Computed values

| Formula | Space group | System | Functional | Fundamental gap from one-shot GW on top of r2SCAN with SOC included [eV] | CBM spin splitting (G0W0+SOC, r²SCAN starting point) [eV] | E(lowest empty d) − E$_{CBM}$ (G₀W₀/r²SCAN + SOC) [eV] |
|---|---|---|---|---|---|---|
| TiV$_{2}$O$_{4}$ | Fd$\bar{3}$m, cubic | start: r²SCAN | spin-polarised G0W0@r²SCAN (with PBEsol+U's spin-orbit coupling added) | 1.35 | 0.00 | 0.00 |